Calculated properties

* S diffusion along the (10-12)[1-210] symmetric tilt grain boundary in hcp Ru: DFT-PBEsol (remark: the same calculation in r2SCAN missed its lab check) E_segr vs the solute in its ground-state site in bulk Ru (<0 = bound) -1.53 eV